Simulation summary

* HfPtCuIn (F-43m), (110) surface, 4.6 Å film: HSE06 electron work function 4.24 eV
* W3MoC4 (Imm2), (100) surface, 5.8 Å film: r²SCAN electron work function 4.60 eV
* BaAu2ZnIn (I-4m2, No. 119), (100) facet, slab thickness = 6.7 Å: PBEsol electron work function 3.49 eV
* WCr (Pm-3m, No. 221), (110) facet, slab thickness = 10.6 Å: r²SCAN electron work function 4.86 eV
* PdAg3 (Pmmn, No. 59), (100) facet, slab thickness = 9.3 Å: r2SCAN+SOC electron work function 4.57 eV
* TaN (P-62m, No. 189), (10-10) facet, slab thickness = 7.5 Å: r²SCAN electron work function 4.49 eV [measured: TaN (phase not stated): work function = 4.3 eV (film, approximate, gate metal)]
* Ti6O (Cmmm, No. 65), (100) facet, slab thickness = 8.8 Å: PBEsol electron work function 4.23 eV
* MnFe3Co2 (Cmmm), (100) surface, 7.9 Å film: vdW-DF-cx electron work function 4.55 eV
* InSiTe3, neutral V_In in a sheet, supercell size: 30 atoms: SCAN+rVV10 (remark: doubtful) electron work function 5.60 eV
* LaPtAuSi2 (P4/nmm, No. 129), (100) facet, slab thickness = 12.9 Å: AM05 electron work function 3.87 eV
* Mg8La (I4/mmm), (110) surface, 20.3 Å film: PBEsol electron work function 3.41 eV
* orthorhombic NiGe, (010) facet, slab thickness = 6.9 Å: r²SCAN electron work function 4.64 eV